Calculated properties

When a (10-10) slab of trigonal Nb2N3 (P-3m1, No. 164) (5.2 Å thick layer) is calculated with LDA, the calculated bandgap energy is 0.00 eV.

We ran SevenNet-l3i5 (machine-learned potential) on tetragonal CsTiICl2 (P4/mmm, No. 123) and found that its enthalpy of formation is -1.41 eV per atom.

When cubic Cr3Ga (Pm-3n, No. 223) is calculated with GGA-PBEsol, the mean density of states in a window of roughly ±0.4 eV centred on EF is 0.651 states/eV per atom.

When the (110) surface of Pt2Mo-type VNi2 (Immm) (10.2 Å film) is calculated with GGA-PBE (remark: doubtful: it includes the strain energy of another functional's geometry), the surface formation energy is 2.20 J m⁻².

When vacancy-ordered double perovskite cesium hexabromoplatinate(IV) (Fm-3m, No. 225) is calculated with r²SCAN, the cell volume per atom is 35.0 Å³/atom.

When orthorhombic CsBaI3 (Pnma, No. 62) is calculated with PBEsol+D3(BJ) (remark: doubtful: it includes the strain energy of another functional's geometry), the enthalpy of formation is -2.07 eV per atom.

We ran PET-MAD-S 1.6 (machine-learned potential) on a (11-20) slab of WC-type tantalum(III) nitride (7.3 Å thick layer) and found that its surface formation energy is 3.34 J m⁻².

We ran LDA on a neutral Al vacancy (site 2 of 5) in trigonal CuAl5 (P-3m1, No. 164) (48-site supercell, μ_Al at the Al-rich limit) (remark: doubtful: it includes the strain energy of another functional's geometry) and found that its formation energy E_f is 1.05 eV.

When a (010) slab of orthorhombic SnSiO4 (Cmmm, No. 65) (16.1 Å thick layer) is calculated with GGA-PBEsol, the electron affinity (EA) is 5.67 eV.

When a (110) slab of orthorhombic Ti2HgSn (Pmmm, No. 47) (4.8 Å thick layer) is calculated with LDA (remark: doubtful: it includes the strain energy of another functional's geometry), the surface formation energy is 1.36 J m⁻².

When orthorhombic ScVGe2 (Pmn21, No. 31) is calculated with GGA-PBE, the calculated bandgap energy is 0.00 eV.

We ran PBE+D3(BJ) on Ge substituting for In (site 2 of 3) in In3GaSe3S (P3m1) (1 in 12) and found that its unit-cell parameter a is 3.919 Å, its c-axis lattice parameter is 16.20 Å, its mean distance between the dopant and its 4 nearest neighbours is 2.593 Å and its volume change per atom is -0.443 %.